Calculated properties

| compound | space group | method | result |
|---|---|---|---|
| Cs2Cu2TiTe4 (cesium copper titanium telluride) | #21 | r²SCAN+rVV10 | ΔEf -0.9 eV per atom |
| K2Cu3US5 (potassium copper uranium sulfide) | #63 | r²SCAN+rVV10 | absolute reflectance anisotropy between polarizations at 633 nm 14 points |
| CaPdP2O7 | #74 | phonons at Γ and the response to a field (r²SCAN) | DC dielectric constant specified in the AMSET settings 9.8; effective polar-mode energy Epo 42 meV |
| nickel triphosphide | #204 | linear response in r²SCAN | electron-phonon coupling constant λ 0.57 |